Computed values

Formula  Symmetry  System  Theory  Remark  Result
Ni (nickel)  Fm-3m  freestanding (110) thin film (t = 0.49 nm), 4 atomic layers, 300 K, current along [1-10]  r2SCAN on rescaled PBEsol geometries  not checked against measurements  Sharvin conductance per unit width with EF shifted by -0.2 eV 9.23 G₀/nm; Sharvin conductance per unit width with EF shifted by -0.1 eV 9.49 G₀/nm; Sharvin conductance per unit width with EF shifted by +0.1 eV 9.40 G₀/nm; Sharvin conductance per unit width with EF shifted by +0.2 eV 9.24 G₀/nm
SiH3 on the Co/Si-terminated (100) surface of CoSi at an initial CH3 coverage of 6.8 nm⁻²  -  1.17 nm² cell  rev-vdW-DF2  -  q_ads (Bader) 0.07 e; Δφ on adsorption 0.13 eV; wavenumber of the stiffest harmonic adsorbate mode 2193 cm-1
anatase (titania)  -  copper at the titanium position, net spin 5 μB at charge +2 and 4 μB at charge +1  HISS  the same atoms are lower as another defect; the host itself traps this carrier about as well; this method missed its lab check  E(2+/+) - E_VBM 1.22 eV; E_CBM - E(2+/+) 3.24 eV
N vacancy near the interface of SiO2 on Si3N4 (model 2)  -  4.9 Å into the amorphous Si3N4 from interface 2, at a site bonded to 3 Si, Fermi level at the VBM of amorphous Si3N4, against N2 molecules  r²SCAN  one site in one model; not checked against measurements  E^f (q = +1) 1.98 eV; E^f (q = -1) 5.40 eV
the reaction Ti(CH3)Cl3* → TiCl3* + CH3* on Al-terminated γ-TiAl(110) precovered with 8.8 Cl per nm²  -  1.37 nm² cell  harmonic transition-state theory on optB88-vdW//rev-vdW-DF2  the same calculation in rev-vdW-DF2 missed its lab check on clean surfaces' barriers; the surface itself rearranges; the layer rearranges into a lower form than its reference; an adsorbed state may be short-lived; the layer has a lower arrangement that the search missed; counts from the reactant's rearranged layer; the top may be too high, as its layer is in a higher form than the reactant's; the search may have missed a lower arrangement of the layer; may include a further rebuilding of the surface; the layer is metastable; no saddle, and the path may rise further; may be too fast, as any rise to the separated fragments isn't counted  log10 of the forward rate coefficient in s⁻¹ at 200 °C -11.1; log10 of the forward rate coefficient in s⁻¹ at 300 °C -7.5; log10 of the forward rate coefficient in s⁻¹ at 400 °C -5.0
O interstitial near where SiO2 meets the (1-100) face of GaN  -  0.7 Å into the amorphous SiO2 from interface 1, bonded to 2 Ga + 1 Si at charge +2, bonded to 1 Ga + 1 Si at charge -2  r²SCAN  one site in one model; one charge is only metastable; the same calculation in HSE06 missed its lab check  0/-2 CTL relative to the GaN VBM 2.38 eV; -1/-2 CTL relative to the GaN VBM 2.53 eV
dissociation of adsorbed CH3CNC(CH2)CH2 into adsorbed CH2C(CH2)NCCH2 and H on the Co/Si-terminated CoSi2(110) surface  -  -  harmonic transition-state theory on RPBE//rev-vdW-DF2  -  base-10 logarithm of the per-site reverse rate constant in s⁻¹ at 300 °C and unit coverages 8.2
WSi2 (tungsten disilicide)  I4/mmm  rhenium at the silicon position, rich limits set by the pure elements or spontaneous vacancies, ignoring other compounds  optB86b-vdW on r2SCAN geometries  not checked against measurements; may not be converged with the cell's size  solution energy of Re under W-rich conditions, relative to bulk Re 3.45 eV; solution energy of Re under Si-rich conditions, relative to bulk Re 3.91 eV
wurtzite GaN  P63mc  Ag on Ga's site, charge -2  r2SCAN + T-matrix  not checked against measurements; the defect's scattering is probably a little low; a charged defect's resonance can depend on the cell's size  lowest resonant phonon-scattering frequency, sharp or broad, from the scattering phase shifts 2.1 THz
HfZrO4 (HZO)  Pc  aluminum at the zirconium position, net spin 1 μB at charge 0 and 0 μB at charge -1  HISS  the same atoms are lower as another defect; such values missed their lab check  vertical optical emission energy, conduction band to defect, charge 0 before capture 3.27 eV; vertical absorption energy for exciting an electron from the defect at charge -1 to the conduction band 6.47 eV
TaAs (tantalum arsenide)  I41md  freestanding (001) thin film (t = 1.17 nm), 8 atomic layers, unlike faces with the top one Ta-terminated, with 8.4 O atoms/nm² adsorbed in an ordered layer on the top face  r²SCAN  -  electronic density of states D(EF) per atom of the conducting material 0.238 states/(eV atom)
glassy SrTiO3  -  reaction Ti-O + H2 → Ti-H + H-O of one molecule with one Ti-O bond, at one 1.84 Å bond picked for a low product, with the attacked Ti bonded to 5 O, and the leaving O to 1 Ti and 4 Sr at angles of 89°, 95°, 105° and 159° to the bond  PBE0-D3(BJ) on r2SCAN+rVV10 geometries  a learned potential made the glass  computed Eg(Γ) before the molecule arrives 5.65 eV; computed reactant-state energy gap of the cell at the Gamma point (molecule alongside) 5.65 eV
zirconium at the coincidence-lattice interface between Cu(111) and the C-terminated (-1-1-1) face of cubic 3C-SiC  -  one solute atom per 0.72 nm², matched at 13:9 surface cells, rotated by 13.9°, SiC strained by -1.4% and -1.4%  r²SCAN  not checked against measurements; an idealized interface, with no sites tried inside the SiC  minimum segregation energy over all sites, relative to a substitutional site in bulk Cu (negative if bound) -2.07 eV
uncoated wurtzite-phase ZnO (10-10)  -  ordered monolayer of the phosphonic acid C10H6F17O3P (R-PO(OH)2 → RPO3H* + H*, R = 1H,1H,2H,2H-perfluorodecyl, H* on a surface anion), 1.99 molecules per nm², 1 per cell  BEEF-vdW on rev-vdW-DF2 geometries  this kind of calculation missed its lab check; such changes were mostly too negative  Φ_coated − Φ_uncoated (step in E_vac at zero band bending) 0.55 eV
second intermediate in the aqueous cleavage of the Si-N bond of Si(NH2)(OH)2-N(SiH3)2 (a cluster model of silicon nitride) by HF with HCl  -  3 further explicit waters, etchant at 1 mol/L, its parts already together, associative path; at this point: adduct  ωB97M-V/SMD//B3LYP-D4  -  Wiberg bond index (WBI) for the Si-N bond to the departing group 0.43; intrinsic atomic orbital partial charge on the central silicon atom 1.88 e; leaving-nitrogen IAO charge -1.10 e; WBI(Si–F, new bond) 0.57
monoclinic hafnia  -  pair made of scandium at the hafnium position and hydrogen in an interstitial position, charge +1, spin 1/2, about C1 symmetry, nucleus: Hf with 7 O at 2.02 to 2.26 Å, 2.15 Å from the atom with the most spin  r2SCAN on HSE06 geometries  the isotropic part lacks core polarization  A_iso(¹⁷⁷Hf) -18.2 MHz; axial part (A∥ − A_iso)/2 of the ¹⁷⁷Hf hyperfine tensor -0.60 MHz
corundum (aluminum oxide)  -  scandium at the aluminum position, net spin 0 μB at charge 0 and 1 μB at charge -1  HSE06  from an extrapolated curve; such values missed their lab check  E_rel (q = -1, from the q = 0 geometry) 1.09 eV; Huang–Rhys factor in charge state -1, starting from the geometry of charge state 0 13
bare 4H-SiC(11-20)  -  surface Si atom (bonded to 3 C, and to C of the adsorbate; 0.1 Å above the adsorbate-free surface's top heavy atom) beside reacted SiMe3Cl (split into C2H6ClSi (on C and Si) and CH3 (on Si)), coverage 0.93 per nm²  r2SCAN+rVV10  other products may be lower  Si-C bond length (min) 1.83 Å; distance from Si to its farthest bonded C neighbor 1.93 Å; surface–adsorbate Si–C bond length 1.88 Å
bare, unpassivated (100) MgO  -  surface Mg atom (bonded to H and 5 O; level with the adsorbate-free surface's top heavy atom; one of 2 alike) beside intact adsorbed SiH3(NMe2), coverage 0.71 per nm²  PBEsol ΔSCF on r2SCAN+rVV10 geometries  its lab check passed, but had no case like this  Mg 2p3/2 core-level shift with respect to the substrate line 0.52 eV
pristine Co(0001)  -  C atom (bonded to 3 H and C; one of 3 alike) of intact adsorbed GaEt3, coverage 1.19 per nm²  r2SCAN on r2SCAN+rVV10 geometries  at best metastable, as a reacted form is lower  Bader effective charge of carbon in the ground state 0.05 e; Bader charge on C in the core-hole state, including the charge of the hole -1.10 e; extra electrons in the adsorbate's Bader volumes with the core hole relative to the ground state (overestimate of charge transfer) 0.49; initial-state ΔBE(C 1s) range across like atoms (max − min) 0.23 eV
gas-phase dissociative ionization e⁻ + Sn(hmds)(OH) → Sn(hmds) + OH⁺ + 2 e⁻  -  hmds: bis(trimethylsilyl)amido  B2GP-PLYP-D3(BJ)//ωB97X-D3(BJ)  not checked against measurements  thermochemical threshold Eth(0 K) 16.93 eV
Ta2AlC  P63/mmc  F migration by the interstitial mechanism  r²SCAN  not checked against measurements  Em in the (001) plane (w/o ZPE) 1.56 eV; ZPE-corrected diffusion barrier in the (001) plane 1.55 eV
amorphous Ga-Zn mixed oxide with a molar Ga-to-Zn ratio of 5:1  -  Ga atom (bonded to 4 O at 1.80 to 1.90 Å), defect-free, quenched sample 6  r2SCAN with semicore states  such values missed their lab check; a learned potential made the glass; the sign means little, as η is near 1  ⁷¹Ga quadrupole coupling constant (C_Q) -12.9 MHz
gas-phase dissociative electron attachment e⁻ + Ni(vtms)(CO)3 → Ni(vtms)(CO)2⁻ + CO  -  vtms: vinyltrimethylsilane  PBE0-D3(BJ)//ωB97X-D3(BJ)  not checked against measurements; the double hybrid and the other functionals disagree  thermochemical threshold Eth(0 K) 0.08 eV
amorphous In-Zn oxide (In:Zn = 2:1)  -  O atom (of a hydroxyl; neighbours In at 2.22 Å (which has 5 O), In at 2.30 Å (5 O), In at 2.44 Å (6 O); H at 0.975 Å; 0.98 Å from the defect) at two interstitial H from a split H2 (charge 0; as one H on metal and a hydroxyl; the metals nearest to either H are Zn at 1.7 Å, In at 2.1 Å, In at 2.6 Å, In at 2.8 Å and In at 2.9 Å)  LAK ΔSCF on r2SCAN geometries  a learned potential made the glass  XPS chemical shift ΔEb of the O 1s level relative to its mean in the defect-free film 1.77 eV
polar orthorhombic (Pca21) ZrO2 with Ca on 6.25% of the cation sites and Nb on 12.5% of the cation sites  -  stress-free, one quasi-random Zr26Nb4Ca2O64 cell, single domain, axis 1 the long one and 3 along the polarization as counted from fluorite  r2SCAN+rVV10  not checked against measurements  C44 78 GPa; C55 76 GPa; C66 112 GPa
elementary step TaBr5(ads) + Al(ads) → TaBr4(ads) + AlBr(ads) on Al-terminated Al3Ta(110) at a precoverage of 17.2 Al nm⁻²  -  1.4 nm² cell  optB88-vdW//rev-vdW-DF2  the same calculation in rev-vdW-DF2 missed its lab check on clean surfaces' barriers; the saddle has no imaginary mode on a rigid slab; the clean surface was searched harder than the layer  coverage-induced shift of the transition-state energy from its clean-surface value, both relative to the gas phase 0.79 eV
amorphous oxide with a metal composition of In:Ga:Zn = 2:1:3  -  O atom (bonded to 1 In and 3 Zn; 2.31 Å from the defect) at an O vacancy holding two H (charge +2; as one H on metal and a hydroxyl; the missing O was bonded to 3 In and 1 Zn; nearest metals In at 2.0 Å, Zn at 2.3 Å, In at 2.4 Å, In at 2.8 Å and Zn at 2.8 Å)  HSE06 on r2SCAN geometries  such values missed their lab check; a learned potential made the glass  ¹⁷O C_Q 2.14 MHz
amorphous oxide with a metal composition of In:Ga:Zn = 2:1:1  -  O atom (neighbours Zn at 1.85 Å (which has 4 O), Zn at 1.97 Å (4 O), In at 2.19 Å (5 O), Zn at 2.28 Å (5 O); 2.81 Å from the defect) at an O vacancy with one H 2.2 Å away (charge -1; as H on metal; the missing O was bonded to 1 In and 2 Ga; the metals nearest to the vacant site are Ga at 1.0 Å, Ga at 1.8 Å, In at 2.7 Å, In at 3.0 Å and Zn at 3.4 Å)  HSE06 ΔSCF on r2SCAN geometries  not checked against measurements; a learned potential made the glass; metals trap two of the electrons, and in HSE06 such forms are almost never as stable as charge +1; without the cell's charged background, about 0.2 eV higher per unit of positive charge  XPS chemical shift ΔEb of the O 1s level relative to its mean in the defect-free film -0.26 eV
diamond-cubic germanium  Fd-3m  gold on a lattice site, at the measured lattice, charge -1, atom: Ge with 3 Ge at 2.41 to 2.47 Å and 1 Au at 2.45 Å, 2.5 Å from the defect  r²SCAN  the ground state's spin is unsure  ground-state partial charge on germanium from Bader analysis 0.20 e; Δq_Bader(Ge) relative to the pristine bulk 0.20 e
wurtzite aluminum nitride  -  pair made of a missing aluminum atom and hydrogen in an interstitial position, charge -1, C1 but nearly Cs symmetry, local vibrational mode: the highest of 3, mainly a stretch of N-H  r²SCAN  -  mode kinetic energy fraction on the defect H 0.94; modal KE fraction (N neighbour, 1.03 Å from defect H) 0.06; vibration angle of the defect's H atom with respect to the c-axis 70 degrees
amorphous In-Ga mixed oxide with a molar In-to-Ga ratio of 1:2  -  O atom (neighbours Ga at 1.87 Å (which has 5 O), Ga at 1.88 Å (5 O), In at 2.07 Å (6 O); 3.24 Å from the defect) at an O vacancy holding one H (charge +1; as H on metal; the missing O was bonded to 2 In and 1 Ga; nearest metals Ga at 1.9 Å, In at 2.7 Å, Ga at 3.0 Å, Ga at 3.2 Å and In at 3.2 Å)  r2SCAN ΔSCF  not checked against measurements; a learned potential made the glass; without the cell's charged background, about 0.2 eV higher per unit of positive charge  XPS chemical shift ΔEb of the O 1s level relative to its mean in the defect-free film -0.99 eV